DFT results

When acetone adsorbed on bare cubic TaN(100), distorted (0.65 intact molecules per nm²) is calculated with rev-vdW-DF2 (remark: the thin slab distorts; the surface is metastable, as it has a lower form), the min. d(O–Ta), adsorbate O to surface Ta is 1.92 Å.
When electron-impact ion-pair formation from gas-phase C3F6 producing C2F3⁻ and CF3⁺ (parent molecule: hexafluoropropene) is calculated with PBE0-D3(BJ)//ωB97X-D3(BJ) (remark: not checked against measurements), the thermochemical onset at 0 K is 11.47 eV.
When the reaction Al(CH3CH(CH2)CH3)(Me-amd)* → Al(CH3CH(CH2)CH3)* + Me-amd* on Al-terminated θ-CuAl2(001) (Me-amd: N,N'-dimethylacetamidinate) is calculated with harmonic transition-state theory on rev-vdW-DF2 (remark: this method missed its lab check on barriers; the saddle has no imaginary mode on a rigid slab; DFT didn't follow the whole path), the decadic logarithm of the forward rate coefficient in s⁻¹ at 200 °C is 3.7, the decadic logarithm of the forward rate coefficient in s⁻¹ at 300 °C is 5.3, the decadic logarithm of the forward rate coefficient in s⁻¹ at 400 °C is 6.4 and the base-10 logarithm of the per-site reverse rate constant in s⁻¹ at 300 °C and unit coverages is 5.7.
When the reaction Ru(cymene)(tmm)* + O* → Ru(tmm)* + cyclo[C(CH(CH3)2)CH(O)CHC(CH3)CHCH]* on Ru(0001) (cymene: p-cymene, tmm: trimethylenemethane) is calculated with harmonic transition-state theory on r²SCAN+rVV10//rev-vdW-DF2 (remark: the same calculation in rev-vdW-DF2 missed its lab check on barriers; the path may rise further; only an estimate, as no saddle converged), the 200 °C forward rate constant per site at unit coverages, log10(k/s⁻¹) is -14.0, the 300 °C forward rate constant per site at unit coverages, log10(k/s⁻¹) is -9.1, the 400 °C forward rate constant per site at unit coverages, log10(k/s⁻¹) is -5.6 and the base-10 logarithm of the per-site reverse rate constant in s⁻¹ at 300 °C and unit coverages is -23.6.
We ran ωB97M(2) with measured sublimation enthalpies on the reaction MoO2Br2(g) + 3 SiH4(g) → Mo(s) + SiBr2(g) + 2 SiO(g) + 6 H2(g) (remark: the same calculation in ωB97M-V missed its lab check) and found that its ΔrH(298 K) is 2.41 eV.
We ran RPBE//rev-vdW-DF2 on the reaction Si2H6* + F* → SiH3SiH2* + HF* on Si-terminated MnP-type RhSi(011) (axes b < a < c) (remark: the barrier may be far too high, as the path may not begin at the reactant's lowest pose; probably too high; only an estimate, as no saddle converged) and found that its ETS − EIS, with the reactants adsorbed separately as the initial state is 0.89 eV.
We ran r²SCAN+rVV10 on the reaction O-[C4H12NSi]* + RuCp2 → O-Ru(C5H5)* + [C4H12NSi]C5H5 (RuCp2 = bis(cyclopentadienyl)ruthenium) at a full inhibitor layer of bis(dimethylamino)dimethylsilane (bound by SiMe2(NMe2)2 + H* → SiC4H12N* + C2H7N; 2.1 per nm²), less one molecule per cell, on OH-terminated amorphous SiO2 (4.1 OH nm⁻²) (A = 1.45 nm² per cell) (remark: not checked against measurements; a higher saddle may lie on the way; from a constrained structure, not a true saddle; one patch of a glass that a learned potential made; the reference layer relaxed to a lower form; the slab has a lower form) and found that its transition-state energy relative to the separated reactants is 3.00 eV and its activation energy from the adsorbed state is 3.69 eV.
We ran ωB97M-V/SMD//B3LYP-D4 on H2F3⁻-mediated Si–N bond breaking in the Si(NH2)3-N(SiH3)2 cluster model of silicon nitride in water (associative pathway, 3 additional explicit waters, etchant concentration 1 mol/L) (remark: this method missed its lab check; the change with temperature is unreliable; probably overstates the barrier, as another protonated group would leave first; ωB97M-V's Si-N barriers are far below those from measured etch rates) and found that its Gibbs energy of activation at 80 °C taken as the largest increase from the reactants or any preceding minimum on or off the reaction path is 77.3 kJ/mol and its decadic logarithm of the Eyring–Polanyi rate per bond in s⁻¹ at 80 °C with etchant at 1 mol dm⁻³ is 1.4.
When an O atom (bonded to 3 Ga and 1 Zn; 3.23 Å from the defect) at interstitial H (charge -1; as a hydroxyl; nearest metals Ga at 2.5 Å, Zn at 2.7 Å, In at 3.0 Å, In at 3.2 Å and Zn at 3.6 Å) in amorphous InGaZnO4 is calculated with DFT (r2SCAN) (remark: not checked against measurements; a learned potential made the glass; metals trap two of the electrons, and in HSE06 such forms are almost never as stable as charge +1; includes a lasting rearrangement of the glass; without the cell's charged background, about 0.2 eV higher per unit of positive charge; with the core hole its sign may differ), the initial-state chemical shift of the O 1s binding energy from its mean in the defect-free film is 0.28 eV and the initial-state chemical shift of the O 1s XPS binding energy from the same atom's defect-free value is 0.11 eV.
We ran hybrid DFT (HSE06) on the aluminum-vacancy pair (Al_Sn–Va_O) in rutile SnO2 (charge +2, spin 1/2, about Cs symmetry, nucleus: Sn with 6 O at 2.04 to 2.10 Å, 4.91 Å from the atom with the most spin, mean of 2 alike) (remark: the isotropic part lacks core polarization) and found that its Fermi contact term of the ¹¹⁹Sn hyperfine interaction is 11.2 MHz and its ¹¹⁹Sn dipolar hyperfine coupling T (A∥ = a_iso + 2T) is -0.47 MHz.
We ran DD-RSH-CAM on Al on Si's site in HfSiO4 (I41/amd) (remark: a lower state may be missing; this method missed its lab check on levels) and found that its zero-phonon line (ZPL) for electron capture at q = 0 is 6.90 eV, its dFC (electron capture, initial charge state 0) is 1.57 eV, its mean phonon energy of the q → q − 1 electron-capture transition with q = 0 is 60 meV, its Huang–Rhys factor S (lower bound, electron capture, q = 0) is 25.9, its classical barrier for electron capture by multiphonon emission at a center of charge 0 is 4.53 eV and its photoluminescence peak energy for radiative recombination of a conduction-band electron with the defect in charge state 0 is 5.33 eV.
We ran PBEsol on HSE06 geometries on cadmium at a substitutional site in diamond cubic Si (Fd-3m, no. 227) (charge 0, spin 1, about C3v symmetry, nucleus: Cd with 4 Si at 2.47 to 2.58 Å, part of the defect, 2.57 Å from the atom with the most spin) (remark: the ground state is unsure; the isotropic part lacks core polarization) and found that its isotropic hyperfine parameter a(¹¹¹Cd) is 49.7 MHz and its anisotropic ¹¹¹Cd hyperfine coupling constant b (A∥ = a + 2b) is 27 MHz.
We ran hybrid DFT (HSE06) on interstitial Ti in MgO (Fm-3m) (with the pure elements as reservoirs) (remark: a lower state may be missing; a hybrid suits this metal reservoir poorly; not checked against measurements) and found that its formation energy with the Fermi level at midgap is 6.67 eV, its ground-state defect charge for EF − EV = Eg/2 is 3 e, its formation energy at the VBM for charge state +3 is -3.14 eV, its formation energy at the VBM for charge state +2 is 1.01 eV, its formation energy at the VBM for charge state +1 is 5.94 eV and its formation energy at the VBM for charge state 0 is 12.15 eV.
We ran HSE06-D3(BJ) on r²SCAN+rVV10 geometries on a 4-layer stack of H-MoTe2 in AbA BcB AbA BaB stacking (anion positions in capital letters, lowest atomic plane first) (remark: not checked against measurements) and found that its electrostatic potential difference (vacuum above minus vacuum below) is 0.1 mV and its vertical electric polarisation P_2D (upwards taken as positive) is 0.001 pC/m.
When one Ne atom in amorphous AlN network is calculated with PBE0-D3(BJ) on r²SCAN+rVV10 geometries (remark: not checked against measurements; a learned potential made the glass), the median percolation barrier for permeation through 5 glass cells, each measured from the free gas is 4.11 eV.
We ran RPBE//r²SCAN+rVV10 on the reaction GeCl4(g) → GeCl3* + Cl* (dissociative adsorption; GeCl3 goes to the Ge atom and Cl to the Si atom) at the two atoms of one dimer (bare Si and bare Ge) on otherwise H-terminated Si(001)-(2×1) (A = 2.36 nm² per surface cell) (remark: not checked against measurements) and found that its adsorption energy before reaction (negative if bound) is 0.20 eV and its overall reaction energy, from the separated reactants to the product is -1.89 eV.
When an interstitial iron atom in ordered Hf0.5Zr0.5O2 (P-1, no. 2) (atomically ordered alloy, each species in equilibrium with its pure elemental phase) is calculated with hybrid DFT (HSE06) (remark: a lower state may be missing; a hybrid suits this metal reservoir poorly; not checked against measurements), the formation energy at the VBM for charge state 0 is 3.86 eV and the formation energy at the VBM for charge state -1 is 8.84 eV.
When the surface reaction CH3CH(CH2)OH_ads → CH3C(CH2)OH_ads + H_ads on single-crystal Co(0001) is calculated with optB88-vdW//rev-vdW-DF2 (remark: not checked against measurements), the reaction energy E_rxn, non-interacting separate adsorbates is -0.34 eV.
When one Cu atom on free-standing monolayer 1T-HfS2 with one S vacancy in the upper face is calculated with r²SCAN+rVV10 (remark: this method missed its lab check), the Eb at the lowest-energy site, relative to the free atom (positive = bound) is 3.69 eV, the ETS (through-sheet penetration, free atom = 0) is -2.15 eV, the relative energy of the deepest site (zero: Cu atom in its bulk) is 0.45 eV, the saddle-point energy for Cu permeation through the sheet, relative to bulk Cu is 1.98 eV, the energy at the global minimum site vs. adatom on the pristine sheet is -0.79 eV and the energy of the penetration transition state referenced to the adatom on the pristine sheet is 0.74 eV.
We ran DFT (LDA) on the perovskite phase of BaZrO3 ((001) film at +3% biaxial strain, space group Ima2) (remark: not checked against measurements; its symmetry isn't settled) and found that its calculated band-gap energy is 3.10 eV.
We ran DFT (r2SCAN) on PtAl2 (Fm-3m, no. 225) (CaF2-type, under pure shear stress on (001) along [100]) (remark: past the first instability in r2SCAN) and found that its strain perpendicular to the slip plane at a shear strain of 9.6% is -1.4 %, its strain perpendicular to the slip plane at a shear strain of 10.5% is -1.7 % and its strain perpendicular to the slip plane at a shear strain of 14% is -4.1 %.
We ran DFT (LDA) on rock-salt AlN co-doped with 12.5 at.% Ca and 12.5 at.% Si (cation basis) (unstressed, disorder represented by a single Al36Ca6Si6N48 quasirandom cell) (remark: the same calculation in r2SCAN+rVV10 missed its lab check) and found that its total energy difference with respect to the wurtzite phase is 289.9 meV per formula unit.
When the decomposition of adsorbed Ti(CH3CH(CH2)CH3)F3 to adsorbed TiF3 and CH3CH(CH2)CH3 on the aluminum-terminated (110) surface of γ-TiAl is calculated with RPBE//rev-vdW-DF2 (remark: this method puts whole depositions too far uphill; may include the slab's own magnetism), the reaction energy E_rxn, non-interacting separate adsorbates is 0.42 eV.
When a surface Si atom (bonded to 2 Co and 3 Si, and to F of the adsorbate; level with the adsorbate-free surface's top heavy atom) beside reacted F2 (split into 2 × F (on Si)) on Si-terminated bare CoSi2(111) surface (outermost trilayer Si-Co-Si) (adsorption density 0.91 nm⁻²) is calculated with r²SCAN ΔSCF on r²SCAN+rVV10 geometries (remark: its lab check passed, but had no case like this; other products may be lower), the Si 2p3/2 XPS peak position on a Fermi-referenced binding-energy scale calibrated with one measured line is 99.82 eV, the ΔEB(Si 2p3/2) relative to the substrate line is 0.43 eV, the Si 2p3/2 CLS in the initial-state approximation, relative to the substrate peak is 0.39 eV and the final-state (screening) contribution to the Si 2p3/2 binding energy shift from the substrate line is 0.04 eV.